{"compound": "hexagonal LaCuSn (10-10) surface", "space_group": "P63/mmc", "system": "half a layer of La termination above CuSn", "method": "r²SCAN", "vertical relaxation of surface lanthanum (negative towards the centre of the slab) [Å]": -0.17}
{"compound": "Zr2Pt2GaBi", "space_group": "I-42d", "system": "(101) surface, ending in ZrBi over Pt, from the bulk band edges", "method": "r²SCAN", "EA [eV]": 3.17}
{"compound": "orthorhombic LaMg2NbN4", "space_group": "Pmn21", "system": "Ca at the La position, at the allowed chemical potentials that minimize its formation energy", "method": "r2SCAN with HSE06 band edges", "remark": "further charges may be stable", "formation energy with the Fermi level at midgap [eV]": 0.71}
{"compound": "tetragonal Sr3SnS4 (101) surface", "space_group": "I4/mmm", "system": "half a layer of SnS termination above SrS, from the bulk band edges", "method": "HSE", "EA [eV]": 3.01}
{"compound": "monoclinic BaSrMgSi2O7", "space_group": "P21", "system": "Al at the Mg position", "method": "r2SCAN with HSE06 band edges", "(-/+) CTL above the VBM [eV]": 6.04, "(-/+) CTL below the CBM [eV]": 0.26}
{"compound": "monoclinic Sr2BiScO6", "space_group": "P21/c", "system": "Sn at the Bi position", "method": "r2SCAN with HSE06 band edges", "FWHM at room temperature of the luminescence from electron capture by a centre of charge 0 [eV]": 0.60}
{"compound": "Ti0.25Sc0.75B2", "space_group": "P6/mmm", "system": "random solid solution", "method": "r²SCAN", "ΔHf [eV atom⁻¹]": -0.94}
{"compound": "triclinic Mg2V2O7", "system": "native O interstitial, at the allowed chemical potentials that minimize its formation energy", "method": "r2SCAN with HSE06 band edges", "E_f(q = +2, EF = E_VBM) [eV]": -0.11, "E_f(q = +1, EF = E_VBM) [eV]": 0.94, "E_f(q = 0, EF = E_VBM) [eV]": 2.48, "E_f(q = -1, EF = E_VBM) [eV]": 5.38, "E_f(q = -2, EF = E_VBM) [eV]": 8.07}